Calculated properties

monoclinic CuP4 (010) (space group P2_1/c), 4.8 Å thick layer; hybrid DFT (HSE06); work function φ: 5.1 eV
tetragonal Ca2MgAu (110) (space group P4/mmm), 7.6 Å thick layer; SG4; work function φ: 2.7 eV
trigonal SrYZn2Ga2 (11-20) (space group P-3m1), 4.4 Å thick layer; DFT (r2SCAN) (remark: doubtful); work function φ: 3.4 eV
orthorhombic Fe3N2 (001) (space group Pnma), 5.5 Å thick layer; DFT (r2SCAN); work function φ: 4.5 eV
Sc4HfN5 (space group Immm), (010) surface, 6.7 Å film; hybrid DFT (HSE06) (remark: doubtful); work function φ: 2.0 eV
tetragonal ZrPd5Ag2 (100) (space group I4/mmm), 4.0 Å thick layer; EV93; work function φ: 3.9 eV
tetragonal Y3Pd2Al (101) (space group P4/mmm), 9.9 Å thick layer; v2-sregTM; work function φ: 3.5 eV
cubic plutonium arsenide (110) (space group Fm-3m), 12.2 Å thick layer; r²SCAN+SOC; work function φ: 3.2 eV
Pt3Te2 (space group R32), (10-10) surface, 7.8 Å film; hybrid DFT (HSE06); work function φ: 4.8 eV
monoclinic W3GaAl3Ge2 (001) (space group C2), 13.3 Å thick layer; hybrid DFT (HSE06); work function φ: 4.4 eV
tetragonal Hf5NbIn2 (100) (space group I4/mmm), 4.3 Å thick layer; hybrid DFT (HSE06); work function φ: 4.0 eV
trigonal Y3Co2 (0001) (space group P-3m1), 11.6 Å thick layer; DFT (PBEsol); work function φ: 2.6 eV
orthorhombic ScMo5 (100) (space group Cmmm), 11.1 Å thick layer; DFT (r2SCAN); work function φ: 4.4 eV
tetragonal NbNi (110) (space group P4/mmm), 5.7 Å thick layer; DFT (r2SCAN); work function φ: 4.1 eV
tetragonal BaScAs (101) (space group P4/nmm), 4.0 Å thick layer; DFT (PBEsol); work function φ: 3.1 eV
trigonal MgLaPd2Ge2 (10-10) (space group P-3m1), 11.2 Å thick layer; hybrid DFT (HSE06); work function φ: 4.3 eV